First-principles data

With PBEsol, we obtain for the band of the Al-O stretch of OH bonded to two Al and Mo (mixed with the Al-O stretch of O bonded to two Al and Mo; one mode per cell) at the reacting site after the step O-H* + O-MoF5* → (O)2MoF4* + HF (earlier: MoF6 binds at O-H and loses F as HF) on hydroxylated α-Al2O3(0001), with 15.3 bridging OH per nm² (1.4 nm² cell) (remark: not checked against measurements; the product may have lower forms; less sure, as it couples to atoms that were held) an infrared intensity (per cell, field normal to the surface) of 8.5 km/mol. With HISS, we obtain for a defect pair of substitutional sulfur and an interstitial oxygen atom in diamond cubic elemental silicon (net spin 0 μB at charge +2 and 1 μB at charge +1) a mass-weighted displacement ΔQ between the charge states (+2/+1) of 2.78 amu^½ Å and a largest displacement of an atom between the charge states (+2/+1) of 0.30 Å. With HSE06-D3(BJ)//r2SCAN+rVV10, we obtain for the reaction Hf* + 4 F* + pyridine(g) → Hf vacancy + HfF4(py)(g) (py = pyridine) at a top Hf atom (originally bonded to 6 F; already out on the surface, 6.3 Å from its lattice site) on fluorinated m-HfO$_{2}$($\bar{1}$11), F areal density 18.3 × 10¹⁴ cm⁻² (in a rebuilt form of the surface, 1.31 nm² cell) (remark: not checked against measurements; the surface has many rebuilt forms, and lower ones may exist; the surface is metastable, as it has a lower form) an overall reaction energy per atom removed of 1.34 eV. With r2SCAN, we obtain for a Ga atom (bonded to 4 O; 2.62 Å from the defect) at interstitial H (charge -1; as a hydroxyl; nearest metals Ga at 2.3 Å, Ga at 2.5 Å, In at 2.6 Å, Ga at 2.6 Å and In at 2.9 Å) in amorphous In-Ga oxide (In:Ga = 1:1) (remark: such values missed their lab check; a learned potential made the glass; metals trap two of the electrons, and in HSE06 such forms are almost never as stable as charge +1; includes a lasting rearrangement of the glass) a quadrupole coupling C_Q of ⁷¹Ga of -15.4 MHz and a field-gradient asymmetry η of 0.85. Calculations on Hf on Al's site next to interstitial N in wurtzite AlN (P63mc) (charge -2, atom: N with 5 Al at 1.94 to 2.05 Å, 1 Hf at 2.12 Å and 3 N at 2.28 to 2.31 Å, part of the defect) with r2SCAN yield a Bader charge of N (ground state) of -2.25 e and a change in the Bader charge of N (from the perfect crystal) of 0.15 e. Calculations on the etch step *AsH + HCl(g) → Cl (on 1 Ga) + *AsH-H (HCl splitting its H-Cl bond; once the site has reacted with 1 HCl) on bare (110) surface of GaAs (1.35 nm² cell) with RPBE//r2SCAN+rVV10 (remark: not checked against measurements; a barrierless path may exist) yield an activation barrier (from the adsorbed state) of 0.77 eV, a transition-state energy (relative to the separated reactants) of 0.61 eV and a reverse barrier of 0.55 eV. With transition-state theory on r2SCAN+rVV10, we obtain for the reaction Zn-O + NH3 → Zn-NH2 + H-O of one molecule with one Zn-O bond in amorphous ZnSnO$_{3}$ network (at one 1.96 Å bond picked for a low product, with the attacked Zn bonded to 4 O, and the leaving O to 3 Zn and 1 Sn at angles of 98°, 109° and 148° to the bond) (remark: not checked against measurements; a learned potential made the glass; other bonds change too; the search is unsure in glasses with a metal; the attacked bond doesn't fully break; includes a lasting rearrangement of the glass; no tunnelling or back reaction) a log10 of the rate per bond in s⁻¹ (in equilibrium with the gas at 1 bar, 400 °C) of -8.1 and a log10 of the rate per bond in s⁻¹ (in equilibrium with the gas at 1 bar, 900 °C) of -2.7. Calculations on the gas-phase protolysis Ta(CH3)3Cl2 + CH3C(O)OH → Ta(CH3C(O)O)(CH3)2Cl2 + CH4 with r2SCAN-D4//ωB97X-D3(BJ) (remark: the same calculation in ωB97M-V missed its lab check on activation energies) yield an activation enthalpy at 298 K (from separated reactants, singlet path) of -11.9 kJ/mol.